First-principles data

DFT-r2SCAN predicts that Sn₂GeO₆ [P4₂/mnm] (temperature: 300) has a LTC in the direction of easiest heat flow at 300 K from the phonon Boltzmann equation at the r2SCAN level of 31.86 W m-1 K-1, an average lattice thermal conductivity κL at 300 K without isotope scattering (Boltzmann transport equation, r2SCAN) of 29.95 W m-1 K-1, a four-phonon contribution to the total scattering rate of heat-carrying phonons at 300 K (BTE, r2SCAN) of 2.8 %, a phonon mean free path at which the normalized cumulative κL reaches 0.5 (BTE with r2SCAN, T = 300 K) of 79.8 nm, a lattice thermal conductivity along the a axis at 300 K from the Boltzmann transport equation with r2SCAN of 26.92 W m-1 K-1 and a κph(300 K) parallel to b from the Peierls–Boltzmann equation at the r²SCAN level of 26.92 W m-1 K-1. DFT-r2SCAN predicts that Na2CaCrRe2B9P15 [Cm] (temperature: 300) has a LTC in the direction of easiest heat flow at 300 K from the phonon Boltzmann equation at the r2SCAN level of 24.62 W m-1 K-1, an average lattice thermal conductivity κL at 300 K without isotope scattering (Boltzmann transport equation, r2SCAN) of 18.09 W m-1 K-1, a four-phonon contribution to the total scattering rate of heat-carrying phonons at 300 K (BTE, r2SCAN) of 4.3 %, a phonon mean free path at which the normalized cumulative κL reaches 0.5 (BTE with r2SCAN, T = 300 K) of 95.0 nm, a lattice thermal conductivity along the a axis at 300 K from the Boltzmann transport equation with r2SCAN of 24.62 W m-1 K-1 and a κph(300 K) parallel to b from the Peierls–Boltzmann equation at the r²SCAN level of 24.04 W m-1 K-1. DFT-r2SCAN gives AgGaGeSiP4 [I-4] (temperature: 300, grain: 50) a LTC in the direction of easiest heat flow at 300 K from the phonon Boltzmann equation at the r2SCAN level of 18.91 W m-1 K-1, an average lattice thermal conductivity κL at 300 K without isotope scattering (Boltzmann transport equation, r2SCAN) of 18.48 W m-1 K-1, a four-phonon contribution to the total scattering rate of heat-carrying phonons at 300 K (BTE, r2SCAN) of 8.4 %, a phonon mean free path at which the normalized cumulative κL reaches 0.5 (BTE with r2SCAN, T = 300 K) of 396.0 nm, a lattice thermal conductivity along the a axis at 300 K from the Boltzmann transport equation with r2SCAN of 18.91 W m-1 K-1 and a κph(300 K) parallel to b from the Peierls–Boltzmann equation at the r²SCAN level of 18.91 W m-1 K-1. DFT-r2SCAN predicts that Cs₂RbKHf₂Mo₂N₈ [P2₁] (temperature: 300) has a LTC in the direction of easiest heat flow at 300 K from the phonon Boltzmann equation at the r2SCAN level of 0.91 W m-1 K-1, an average lattice thermal conductivity κL at 300 K without isotope scattering (Boltzmann transport equation, r2SCAN) of 0.88 W m-1 K-1, a four-phonon contribution to the total scattering rate of heat-carrying phonons at 300 K (BTE, r2SCAN) of 26.9 %, a phonon mean free path at which the normalized cumulative κL reaches 0.5 (BTE with r2SCAN, T = 300 K) of 5.1 nm, a lattice thermal conductivity along the a axis at 300 K from the Boltzmann transport equation with r2SCAN of 0.90 W m-1 K-1 and a κph(300 K) parallel to b from the Peierls–Boltzmann equation at the r²SCAN level of 0.86 W m-1 K-1. DFT-r2SCAN gives CsY2Ag3Te5 [Cmcm] (temperature: 300) a LTC in the direction of easiest heat flow at 300 K from the phonon Boltzmann equation at the r2SCAN level of 0.86 W m-1 K-1, an average lattice thermal conductivity κL at 300 K without isotope scattering (Boltzmann transport equation, r2SCAN) of 0.66 W m-1 K-1, a four-phonon contribution to the total scattering rate of heat-carrying phonons at 300 K (BTE, r2SCAN) of 14.2 %, a phonon mean free path at which the normalized cumulative κL reaches 0.5 (BTE with r2SCAN, T = 300 K) of 22.3 nm, a lattice thermal conductivity along the a axis at 300 K from the Boltzmann transport equation with r2SCAN of 0.86 W m-1 K-1 and a κph(300 K) parallel to b from the Peierls–Boltzmann equation at the r²SCAN level of 0.51 W m-1 K-1. Experimentally, CuAlO2 (delafossite, R-3m) has a thermal conductivity of 3.5 W/(m K) (298 K). DFT-r2SCAN predicts that 2H-copper aluminum dioxide (temperature: 300) has a LTC in the direction of easiest heat flow at 300 K from the phonon Boltzmann equation at the r2SCAN level of 81.16 W m-1 K-1, an average lattice thermal conductivity κL at 300 K without isotope scattering (Boltzmann transport equation, r2SCAN) of 65.26 W m-1 K-1, a four-phonon contribution to the total scattering rate of heat-carrying phonons at 300 K (BTE, r2SCAN) of 8.3 %, a phonon mean free path at which the normalized cumulative κL reaches 0.5 (BTE with r2SCAN, T = 300 K) of 74.0 nm, a lattice thermal conductivity along the a axis at 300 K from the Boltzmann transport equation with r2SCAN of 55.78 W m-1 K-1 and a κph(300 K) parallel to b from the Peierls–Boltzmann equation at the r²SCAN level of 55.78 W m-1 K-1. DFT-r2SCAN predicts that ThPtSn [F-43m] (temperature: 300) has a LTC in the direction of easiest heat flow at 300 K from the phonon Boltzmann equation at the r2SCAN level of 4.10 W m-1 K-1, an average lattice thermal conductivity κL at 300 K without isotope scattering (Boltzmann transport equation, r2SCAN) of 4.17 W m-1 K-1, a four-phonon contribution to the total scattering rate of heat-carrying phonons at 300 K (BTE, r2SCAN) of 10.0 %, a phonon mean free path at which the normalized cumulative κL reaches 0.5 (BTE with r2SCAN, T = 300 K) of 17.7 nm, a lattice thermal conductivity along the a axis at 300 K from the Boltzmann transport equation with r2SCAN of 4.10 W m-1 K-1 and a κph(300 K) parallel to b from the Peierls–Boltzmann equation at the r²SCAN level of 4.10 W m-1 K-1. r2SCAN+rVV10 predicts that Mg₆Se₇ [P3̄m1] (temperature: 300) has a LTC in the direction of easiest heat flow at 300 K from the phonon Boltzmann equation at the r2SCAN level of 2.34 W m-1 K-1, an average lattice thermal conductivity κL at 300 K without isotope scattering (Boltzmann transport equation, r2SCAN) of 2.15 W m-1 K-1, a four-phonon contribution to the total scattering rate of heat-carrying phonons at 300 K (BTE, r2SCAN) of 14.6 %, a phonon mean free path at which the normalized cumulative κL reaches 0.5 (BTE with r2SCAN, T = 300 K) of 6.8 nm, a lattice thermal conductivity along the a axis at 300 K from the Boltzmann transport equation with r2SCAN of 2.34 W m-1 K-1 and a κph(300 K) parallel to b from the Peierls–Boltzmann equation at the r²SCAN level of 2.34 W m-1 K-1. DFT-r2SCAN predicts that Be₂TeSe [P4̄m2] has a LTC in the direction of easiest heat flow at 300 K from the phonon Boltzmann equation at the r2SCAN level of 48.22 W m-1 K-1 and a lattice thermal conductivity enhancement on isotopic purification at 300 K (r2SCAN) of 44.0 %. DFT-r2SCAN predicts that AlRhO₃ [P6₃/mmc] (temperature: 300) has a LTC in the direction of easiest heat flow at 300 K from the phonon Boltzmann equation at the r2SCAN level of 129.36 W m-1 K-1, an average lattice thermal conductivity κL at 300 K without isotope scattering (Boltzmann transport equation, r2SCAN) of 99.62 W m-1 K-1, a four-phonon contribution to the total scattering rate of heat-carrying phonons at 300 K (BTE, r2SCAN) of 1.9 %, a phonon mean free path at which the normalized cumulative κL reaches 0.5 (BTE with r2SCAN, T = 300 K) of 107.4 nm, a lattice thermal conductivity along the a axis at 300 K from the Boltzmann transport equation with r2SCAN of 129.36 W m-1 K-1 and a κph(300 K) parallel to b from the Peierls–Boltzmann equation at the r²SCAN level of 129.36 W m-1 K-1. DFT-r2SCAN predicts that MgZnSi2N4 [P21] (temperature: 300, grain: 20) has a LTC in the direction of easiest heat flow at 300 K from the phonon Boltzmann equation at the r2SCAN level of 40.21 W m-1 K-1, an average lattice thermal conductivity κL at 300 K without isotope scattering (Boltzmann transport equation, r2SCAN) of 39.36 W m-1 K-1, a four-phonon contribution to the total scattering rate of heat-carrying phonons at 300 K (BTE, r2SCAN) of 2.5 %, a phonon mean free path at which the normalized cumulative κL reaches 0.5 (BTE with r2SCAN, T = 300 K) of 424.5 nm, a lattice thermal conductivity along the a axis at 300 K from the Boltzmann transport equation with r2SCAN of 38.00 W m-1 K-1 and a κph(300 K) parallel to b from the Peierls–Boltzmann equation at the r²SCAN level of 40.21 W m-1 K-1. DFT-r2SCAN gives Be₃SiAs₂Se₂ [Pmc2₁] a LTC in the direction of easiest heat flow at 300 K from the phonon Boltzmann equation at the r2SCAN level of 78.16 W m-1 K-1.